{"formula": "Al4NPSbAs", "sg": "I-4", "xc": "PET-OMat-S (machine-learned potential)", "remark": "without LO-TO splitting", "highest Γ-point phonon frequency [cm⁻¹]": 571}
{"formula": "Br2H4O2Zn", "sg": "C2/m", "xc": "HSE06", "formation energy from the elements [eV atom⁻¹]": -1.05, "measured": "Br2H4O2Zn (phase not stated): formation enthalpy -224 kcal/mol, or -1.079 eV/atom (298.15 K)"}
{"formula": "Cd2F6Mg", "sg": "P-31m", "xc": "rev-vdW-DF2", "electron effective mass m* [m_e]": 0.46}
{"formula": "BMn2", "sg": "I4/mcm", "xc": "LAK", "DOS within ~0.4 eV of EF [states/eV per atom]": 0.924}
{"formula": "C4HfMoSi2", "sg": "P3m1", "xc": "PET-OMat-S (machine-learned potential)", "V/N [Å³/atom]": 12.4}
{"formula": "O2Si", "sg": "P6_322", "case": "sheared by +3.38% between the [11-20] and [1-100] axes", "xc": "PBEsol", "remark": "doubtful: the cells may differ in a second way, such as a distortion that only some of them made, so their differences needn't come from the stated change", "average electronic part of the relative permittivity": 2.184, "measured": "unstrained O2Si (amorphous): electronic permittivity 2.15 (high-frequency dielectric constant)"}
{"formula": "Be4KLi2NaPSb3", "sg": "Cm", "xc": "PBEsol", "aggregate shear-wave velocity VS [km s⁻¹]": 2.520, "elastic Debye temperature θD [K]": 310.4}
{"formula": "Ga2BNAs2", "sg": "Cm", "xc": "PET-OMat-S (machine-learned potential)", "V/N [Å³/atom]": 16.2}